We ran LDA on tin monocarbide (SnC) (P6_3mc) and found that its volume per atom is 15.8 Å^3/atom.
When L12 FePd3 (Pm-3m) (at 7.5 GPa) is calculated with SevenNet-l3i5 (machine-learned potential), the volume per atom is 14.2 Å^3/atom.